## addition of C2H4O2 to [AsO2(C2H3O2)(OH)]⁻ in water to give [AsO(C2H3O2)2(OH)2]⁻, ligand, in any protonation state: acetate
r2SCAN-D4/SMD//B3LYP-D4 with no outer waters results
remark: not checked against measurements, and ωB97M-V/SMD's mean absolute error on binding constants is 9.3 log units
decadic logarithm of Keq at 25 °C: -2.0

## aqueous complexation of [Zr(OH)2(H2O)6]²⁺ by C6H6O3 yielding [Zr(C6H5O3)(OH)(H2O)4]²⁺ + 3 H2O, ligand, in any protonation state: maltolate
PBE0-D3(BJ)/SMD//B3LYP-D4 with 12 explicit outer waters results
remark: not checked against measurements, and ωB97M-V/SMD's mean absolute error on binding constants is 2.5 log units
decadic logarithm of Keq at 25 °C: 11.5

## solution-phase reaction [WO2(C6H4O2)(OH)(H2O)]⁻ + C6H6O2 ⇌ [WO(C6H4O2)2(OH)]⁻ + 2 H2O in water, ligand, in any protonation state: catecholate
LC-ωPBE-D3(BJ)/SMD//B3LYP-D4 with no outer waters results
remark: not checked against measurements, and ωB97M-V/SMD's mean absolute error on binding constants is 9.3 log units
decadic logarithm of Keq at 25 °C: 1.1

## solution-phase reaction [TaO(OH)4(H2O)]⁻ + C7H6O3 ⇌ [TaO(C7H4O3)(OH)2(H2O)]⁻ + 2 H2O in water, ligand, in any protonation state: salicylate
ωB97M-V/C-PCM//B3LYP-D4 with no outer waters results
remark: not checked against measurements, and ωB97M-V/SMD's mean absolute error on binding constants is 9.3 log units
decadic logarithm of Keq at 25 °C: 9.3

## aqueous complexation of [Hf(OH)2(H2O)6]²⁺ by C2H5NO2 yielding [Hf(C2H4NO2)(OH)(H2O)4]²⁺ + 3 H2O, ligand, in any protonation state: acetohydroxamate
LC-ωPBE-D3(BJ)/SMD//B3LYP-D4 with no outer waters results
remark: not checked against measurements, and ωB97M-V/SMD's mean absolute error on binding constants is 9.3 log units
decadic logarithm of Keq at 25 °C: 14.0

## complexation equilibrium VO(C6H5O2)(OH)(H2O)2⁺ + C6H6O2 = VO(C6H5O2)2(H2O)2⁺ + H2O in aqueous medium, ligand, in any protonation state: catecholate
r2SCAN-D4/SMD//B3LYP-D4 with 12 explicit outer waters results
remark: not checked against measurements, and ωB97M-V/SMD's mean absolute error on binding constants is 2.5 log units
decadic logarithm of Keq at 25 °C: -0.1

## aqueous-phase conversion of [MoO2(C2O4)(OH)(H2O)]⁻ to [MoO2(C2H2O4)(C2O4)(OH)]⁻ by C2H2O4 with release of H2O, ligand, in any protonation state: oxalate
r2SCAN-D4/SMD//B3LYP-D4 with 12 explicit outer waters results
remark: not checked against measurements, and ωB97M-V/SMD's mean absolute error on binding constants is 2.5 log units
decadic logarithm of Keq at 25 °C: -3.2

## aqueous-phase ligand exchange between [Mo(OH)4(H2O)2] and C2H4O2 yielding [Mo(C2H3O2)(OH)3(H2O)2] + H2O, ligand, in any protonation state: acetate
PBE0-D3(BJ)/SMD//B3LYP-D4 with 12 explicit outer waters results
remark: not checked against measurements, and ωB97M-V/SMD's mean absolute error on binding constants is 2.5 log units
decadic logarithm of Keq at 25 °C: 2.1

## [WO4]2- + C7H6O3 = [WO2(C7H4O3)(OH)2]2- (aqueous), ligand, in any protonation state: salicylate
PBE0-D3(BJ)/SMD//B3LYP-D4 with no outer waters results
remark: not checked against measurements, and ωB97M-V/SMD's mean absolute error on binding constants is 9.3 log units
decadic logarithm of Keq at 25 °C: 2.4

## the aqueous equilibrium [Hf(C2H5NO2)(OH)2(H2O)3]²⁺ + C2H5NO2 ⇌ [Hf(C2H4NO2)(C2H5NO2)(OH)(H2O)3]²⁺ + H2O, ligand, in any protonation state: glycinate
LC-ωPBE-D3(BJ)/SMD//B3LYP-D4 with no outer waters results
remark: not checked against measurements, and ωB97M-V/SMD's mean absolute error on binding constants is 9.3 log units
decadic logarithm of Keq at 25 °C: 4.3

## aqueous-phase conversion of [WO3(OH)]⁻ to [WO2(C2H2O3)(OH)]⁻ by C2H4O3 with release of H2O, ligand, in any protonation state: glycolate
LC-ωPBE-D3(BJ)/SMD//B3LYP-D4 with no outer waters results
remark: not checked against measurements, and ωB97M-V/SMD's mean absolute error on binding constants is 9.3 log units
decadic logarithm of Keq at 25 °C: 6.7